First-principles data

Calculations on model 655261 of the silicon (001) surface with 1 chlorine, 3 germanium and 2 silicon atoms added with PBEsol yield an energy from the start of -1.65 eV.